First-principles data

Crystal & Case & Functional & Remark & Initial-state contribution to the Ga 1s binding energy shift from the average over Ga atoms in the defect-free film [eV] & Ga 1s BE shift (initial state only, same atom, defective minus pristine) [eV] \\
\hline
InGaZnO$_4$ in the amorphous state & Ga atom (bonded to 4 O; 2.78 Å from the defect) at interstitial H (charge -1; as a hydroxyl; nearest metals Ga at 2.5 Å, Ga at 2.5 Å, Ga at 2.8 Å, Ga at 2.9 Å and In at 3.0 Å) & r²SCAN & not checked against measurements; a learned potential made the glass; metals trap two of the electrons, and in HSE06 such forms are almost never as stable as charge +1; includes a lasting rearrangement of the glass; without the cell's charged background, about 0.2 eV higher per unit of positive charge; with the core hole its sign may differ & -0.44 & -0.26 \\